First-principles data

At the r2SCAN-D4/SMD//B3LYP-D4 with no outer waters level, the formation of [Pb(C3H4N2)2(H2O)4]²⁺ from [Pb(C3H4N2)(H2O)4]²⁺ and C3H4N2 in water (ligand, in any protonation state: pyrazole) (remark: the same calculation in ωB97M-V/SMD missed its lab check; the method's mean absolute error on like measurements is 10.1 log units) shows a log K for binding at 25 °C of -0.6.